First-principles data

Calculations on rock-salt TiN (+2% biaxial strain parallel to (111), zero out-of-plane strain) with r²SCAN (remark: without LO-TO splitting) yield a highest optical phonon frequency at Γ of 485 cm-1.